formula, space group, system, theory, remark, result
LuPt7, No. 225, -, WC, doubtful, "near-Fermi-level density of states (DOS, window half-width ≈ 0.2 eV) 1.031 states/eV per atom"
ScNbZr2Ti4As4, No. 38, -, HSE06, -, "near-Fermi-level density of states (DOS, window half-width ≈ 0.4 eV) 0.435 states/eV per atom"
MnNi2Ga3, No. 123, -, PBEsol, not the ground state, stiffness matrix element C33 187.3 GPa; stiffness matrix element C44 100.2 GPa; frequency of the highest optical mode at Γ in the computed cell 262.4 cm-1; largest on-site spin moment 2.262 μB; Poisson's ratio from the Hill-averaged bulk and shear moduli 0.327; aggregate compressional wave velocity VP 5.392 km/s
CsKTeSe, No. 156, "+2.4% strain along [11-20], no Poisson relaxation", HSE06, -, computed lowest direct band-gap energy E_dir 1.812 eV; harmonic mean of the directional hole effective masses 1.829 m_e; ΔE vs. the undeformed cell 1.698 meV atom⁻¹; uniaxial tensile stress (negative in compression) 0.519 GPa